Calculations on the reaction [C2H2N3]* + Hf(NMe2)4 → NMe2* + [C2H2N3]Hf(NMe2)3 (Hf(NMe2)4 = tetrakis(dimethylamido)hafnium) at a full inhibitor layer of 1,2,4-triazole (bound by triazole + NH2* → C2H2N3* + NH3; 3.4 per nm²), less one molecule per cell, on amorphous Si3N4 with 4.3 NH2 and 4.3 NH per nm² (1.16 nm² cell, gas at 10 Pa) with transition-state theory on optB88-vdW//r2SCAN+rVV10 (remark: not checked against measurements; its edge-sharing tetrahedra may be unusually reactive; one patch of a glass that a learned potential made; the slab has a lower form; with estimated vibrations) yield a log10 of the site-normalised net rate (s⁻¹) at 150 °C, parallel reactions not considered of -12.4, a log10 of the site-normalised net rate (s⁻¹) at 250 °C, parallel reactions not considered of -11.1 and a log10 of the site-normalised net rate (s⁻¹) at 350 °C, parallel reactions not considered of -10.1.

Calculations on CH3C(CH3)OH* → CH3C(CH2)OH* + H* on Ir(111) with rev-vdW-DF2 (remark: not checked against measurements) yield a ΔE_rxn (species adsorbed separately) of -0.34 eV.